Computed values

According to rev-vdW-DF2, the splitting of surface-bound TaI5 into adsorbed TaI4 and one iodine adatom on the silicon-terminated (10-12) face of TaSi2 precovered with 13.8 hydrogen atoms per square nanometer (1.53 nm² cell) (remark: the surface itself rearranges; the layer rearranges into a higher form than its reference, and a lower one may exist) has a length of the breaking Ta-I bond in the transition state of 3.81 angstrom, a transition-state imaginary-mode wavenumber with immobile slab atoms, sign dropped of 28 cm^-1, a total net Bader charge of the adsorbed species in the TS geometry of -0.25 e and a ZPE difference between transition state and initial state of 0.00 eV.